{"compound": "Na₂PdH₄", "space_group": "I4/mmm", "method": "DFT-r2SCAN", "ΔEf [eV atom⁻¹]": -0.32}
{"compound": "Sn3Se4", "space_group": "Cmmm", "system": "(130) surface", "method": "r2SCAN+rVV10", "surface energy σ [J m⁻²]": 0.33}
{"compound": "In4Sn3O12", "space_group": "P-1", "method": "r2SCAN+rVV10", "ΔEf [eV atom⁻¹]": -1.90}
{"compound": "inverse Heusler Mn2RuSi", "space_group": "F-43m", "method": "DFT-r2SCAN", "total magnetic moment per atom [μB per atom]": 0.50}
{"compound": "CaFeOSe", "space_group": "Cmc2₁", "method": "DFT-r2SCAN", "volume [Å³ per atom]": 18.8}
{"compound": "Ta₂ReOs", "space_group": "Fm-3m", "system": "(331)-oriented surface", "method": "DFT-r2SCAN", "work function [eV]": 4.43}
{"compound": "KGeP", "space_group": "P63mc", "method": "DFT-HSE06", "theoretical E_gap [eV]": 1.35}
{"compound": "BaMgSe₂", "space_group": "Cmcm", "method": "derived from the RPA on the volume (on r2SCAN's orbitals)", "mass density ρ within the random phase approximation (RPA) [g/cm^3]": 4.51}